compound	case	functional	remark	ΔΔE_ads vs. clean surface (positive = weaker binding) [eV]
HI on Mo(110) with preadsorbed ethylbenzene (1.7 molecules/nm²)	1.75 nm² cell, PhEt: ethylbenzene	r2SCAN+rVV10//rev-vdW-DF2	the same calculation in rev-vdW-DF2 missed its lab check on clean surfaces; an adsorbed state may be short-lived; the search may have missed a lower arrangement of the layer; the clean surface's cell may differ in width	0.07